{"compound": "Cr2AgS4", "space_group": "C2/m", "method": "r2SCAN", "magnetization M [μB/atom]": 0.7}